Calculated properties

cubic C [Fd-3m, No. 227], point defect Cu_C, net spin 2 μB at charge -1 and 1 μB at charge -2
functional: r2SCAN + one-dimensional multiphonon theory with HSE06 coupling
remark: the carrier changes its orbital on the way; from an extrapolated curve; other routes probably dominate; such values missed their lab check badly, and real capture can be far faster
electron capture cross section by direct multiphonon emission at 300 K for the defect in charge state -1: 7.7e-24 cm²

the reaction SiH2Cl2* → SiH2Cl* + Cl* on Si-terminated CoSi2(111) precovered with 16.1 Si per nm², 1.12 nm² cell
functional: rev-vdW-DF2
remark: this method missed its lab check on clean surfaces' barriers
energy barrier for the surface reaction from the adsorbed initial state: 0.69 eV
reverse activation energy relative to the separately adsorbed products: 1.53 eV
ETS relative to the gas-phase reactant: 0.36 eV

thermal TaSi2 ALD with the tantalum precursor Ta((CH3)3CN)(N(CH3)2)3 pulsed before the co-reactant SiH4 on silicon-terminated TaSi2(10-12), doses: 10 Pa for 2 s then 100 Pa for 10 s, with 5 s purges
functional: a mean-field microkinetic model on optB88-vdW//rev-vdW-DF2 (worse than guessing on published processes)
remark: this model missed its lab check; growth from the precursor alone may be false; the model has no sink for the precursor's carbon, so any that stays limits growth; saturation is unsure, as dense layers rebuild the surface; no growth of TaSi2, with solid Si3N4 favoured; that may be false, as this functional puts deposition too far uphill; the precursor alone deposits more if its residues can form a compound
net number of Si atoms deposited per unit area per cycle at 300 °C: 0.00 atoms/nm²
net number of Ta atoms deposited per unit area per cycle at 300 °C: 0.00 atoms/nm²
net number of Si atoms deposited per unit area per cycle at 400 °C: 0.00 atoms/nm²
net number of Ta atoms deposited per unit area per cycle at 400 °C: 0.00 atoms/nm²

an antiparallel bilayer of PtS2 in AbC AcB stacking, sites lettered from the bottom, anions in capitals, in an applied vertical field D/ε0, positive upward, atoms held fixed
functional: HSE06 on r2SCAN+rVV10 geometries
remark: not checked against measurements
frozen-ion polarizability normal to the layers per area divided by the vacuum permittivity ε_0 (slope of potential jump vs. field): 8.93 angstrom

amorphous SiO2 surface bearing 4.1 Si-CH3 groups per square nanometer, etch step (*O)2Si(CH3)2 + HF(g) + H2O(g) → (*O)2SiF(CH3) + CH4(g) + H2O(g) (HF replacing CH3, with H2O as the proton's relay), at the Si that starts bonded to O at 1.64, O at 1.65, C at 1.84 and C at 1.85 Å, whose 1.85 Å bond breaks, 1.45 nm² cell
functional: r2SCAN+rVV10
remark: one patch of a glass that a learned potential made; one site of one small amorphous model; charges from the smooth valence density
AIM atomic charge of the reacting Si at the TS geometry: 3.06 e
AIM atomic charge of the reacting C at the TS geometry: -0.76 e
AIM atomic charge of the reacting F at the TS geometry: -0.86 e
AIM atomic charge of the reacting O at the TS geometry: -1.26 e

1,3-dimethylimidazol-2-ylidene adsorbed on Si(100)-(2×1), with one OH and one H on each dimer, and every OH on the same side of the row, coverage 0.85 per nm², intact
functional: HSE06-D3//r2SCAN+rVV10
remark: not checked against measurements; at best metastable, as a reacted form is lower in r2SCAN+rVV10
adsorption energy E_ads (negative = exothermic): -1.02 eV

the aqueous oxidation of the Ge-Si bond of Ge(SiH3)2F-SiH3 (a cluster model of SiGe) by peracetic acid, 3 further explicit waters, etchant at 1 mol/L, multistep oxidation
functional: ωB97M-V/C-PCM//B3LYP-D4
remark: this method missed its lab check
Gibbs free energy of the reactant complex relative to the separated reactants at 25 °C: 26.2 kJ mol⁻¹
Gibbs free energy of the first transition state (Si-O bond formation and H transfer) relative to the separated reactants at 25 °C: 83.7 kJ mol⁻¹
free energy ΔG_int at 25 °C of the reaction intermediate prior to bond scission relative to the free reactants: 80.7 kJ mol⁻¹
Gibbs energy of the second transition state relative to the separated reactants (Ge-O forms, Ge-Si breaks, O-O breaks and H transfer, 25 °C): 92.6 kJ/mol
product-complex free energy at 25 °C, referenced to the free reactants: -424.2 kJ mol⁻¹

amorphous indium gallium zinc oxide (In:Ga:Zn = 1:1:2 in atomic ratio) with interstitial hydrogen, mean over O sites bonded to 2 In + 2 Zn
functional: r2SCAN
remark: a learned potential made the glass; not checked against measurements
ΔE relative to the O-site average, q = +1: 0.01 eV